DFT results

## RbHgSbSe3(001) slab (space group #14), d_slab = 8.4 Å
PBEsol+D3 results
E_vac − E_CBM: 2.55 eV

## MnPt4Ni5(101) slab (space group #83), d_slab = 9.2 Å
r2SCAN meta-GGA results
magnetization M: 1.00 Bohr magnetons per atom

## La3Pd4Ga4 (space group #71)
optB88-vdW results
average DOS within approximately ±0.4 eV of the Fermi level: 0.728 states/eV per atom

## ordered Hg0.25Zn0.75Te (space group #8)
HSE06 hybrid DFT results
E_f: -0.52 eV per atom

## Sc2NbZn(110) slab (space group #123), d_slab = 4.3 Å
GGA-PBEsol results
E_surf: 1.33 J/m²

## Pd3S8 (space group #148), neutral H at an interstitial site (H_i), 33-atom cell, S-rich growth conditions
AM05 results
remark: doubtful: it includes the strain energy of another functional's geometry
defect formation enthalpy ΔHf: 0.19 eV

## Sc2FeAl4Si2 (space group I4/mmm)
r2SCAN-L results
average DOS within approximately ±0.4 eV of the Fermi level: 0.430 states/eV per atom

## HfTiW14 (space group Cmmm), neutral W vacancy (site 5 of 6), 32-atom cell
vdW-DF2 results
average DOS within approximately ±0.4 eV of the Fermi level: 0.617 states/eV per atom